compound; functional; remark; transition-state energy relative to the adsorbed reactant [eV]
the reaction Al(CH3)Br* → AlBr* + CH3* on Al-terminated Al3Ti(110); rev-vdW-DF2; "this method missed its lab check; the top lies below the separated reactants or products"; 0.45